| Compound | Case | Method | Remark | Decimal logarithm of the permeability P (mol m⁻¹ s⁻¹ Pa⁻¹) of that simulation cell in the dilute-gas limit at 25 °C | Decimal logarithm of the permeability P (mol m⁻¹ s⁻¹ Pa⁻¹) of that simulation cell in the dilute-gas limit at 200 °C | Decimal logarithm of the permeability P (mol m⁻¹ s⁻¹ Pa⁻¹) of that simulation cell in the dilute-gas limit at 400 °C |
|---|---|---|---|---|---|---|
| amorphous GeSe2 | one Ne atom, at one cell's bottleneck, centred 2.06 Å from the nearest atom of the undisturbed glass, closest contact Ne to Se 2.75 Å | transition-state theory on r²SCAN+rVV10 | not checked against measurements; a learned potential made the glass; the top is approximate, as no saddle converged; uncertain by an order of magnitude or more; a real film may be far more permeable | -21.9 | -18.9 | -17.3 |